crystal  space group  system  theory  remark  γ_surf [J/m2]
Al₂Si₂O₇  P2₁/c  (010)-oriented surface, 14.0 Å thick layer  SevenNet-l3i5 (machine-learned potential)  -  1.04
NiCo₂Ta  I4̄m2  (100)-oriented surface, 9.0 Å thick layer  OFR2  doubtful: it includes the strain energy of another functional's geometry  3.04